Computed values

PBEsol run on BaGeP2 (No. 122) finished: formation energy from the elements = -0.59 eV atom⁻¹